DFT results

Formula, Space group, Functional, Remark, Total magnetic moment per atom [μ_B/atom]
Sm2O3, R-3c, HSE06, 4f moments left out, 0.00
InYN2, "R-3m, no. 166", r²SCAN, -, 0.00
Mn5B3, "I4/mcm, no. 140", PBE, -, 0.88
PbAu2F8, I422, HSE06, -, 0.00
PbLi2Na2O4, "C2/m, no. 12", r²SCAN, -, 0.00
In2W15Sc3, "P4/mmm, no. 123", PBE, -, 0.02
SnCsAs, "Pnma, no. 62", r²SCAN+rVV10, -, 0.00
CsNO3, R3m, r²SCAN+rVV10, -, 0.00
Mg3TeSe2, "P3m1, no. 156", HSEsol, -, 0.00
VLi2KS4, "I-42m, no. 121", r²SCAN+rVV10, -, 0.00
ordered Rb0.5K0.5FeS2, "P-4m2, no. 115", r²SCAN, -, 0.00
K2S2O7 (potassium pyrosulfate), "P1, no. 1", PBEsol, -, 0.00